Simulation summary

Calculations on scandium orthovanadate (ScVO4) (No. 13) with r2SCAN meta-GGA yield a smallest first-neighbour distance of scandium of 2.088 angstrom and a longest Sc bond length in the first coordination shell of 2.396 angstrom.
Calculations on wolframite-type scandium orthotantalate with HSE06 hybrid DFT yield a smallest first-neighbour distance of scandium of 2.082 angstrom and a longest Sc bond length in the first coordination shell of 2.172 angstrom.
With r2SCAN meta-GGA, we obtain for AsBi2PSc4 (No. 10) a smallest first-neighbour distance of scandium of 2.705 angstrom and a longest Sc bond length in the first coordination shell of 3.001 angstrom.
With r2SCAN meta-GGA, we obtain for AlInN4Sc2 (No. 12) a smallest first-neighbour distance of scandium of 2.173 angstrom and a longest Sc bond length in the first coordination shell of 2.323 angstrom.